DFT results

Calculations on orthorhombic BiN2F5 in Immm, no. 71 with PET-MAD-S 1.6+D3(BJ) (machine-learned potential) yield a minimum optical phonon frequency ω_min at the Γ point (imaginary modes negative) of -83.13 cm^-1. Calculations on HfZrVS6 in Cm (spins alternating (110) planes) with HSE06+D3(BJ) yield a largest atomic spin magnetic moment of 1.038 Bohr magnetons. With optB88-vdW, we obtain for monoclinic Ni5AuCu4Bi2 in Cm, no. 8 a calculated bandgap of 0.0 eV. Calculations on monoclinic Zr5NbC5 in C2/m, no. 12 (-0.75% uniaxial strain along [001]) with PBEsol yield a V/N of 13 Å³/atom.